DFT results

Formula, Symmetry, Functional, Inverse screening length [Å⁻¹]
SrAgTeF, P4/nmm, a fit to the RPA's screening (on r2SCAN's bands), 1.28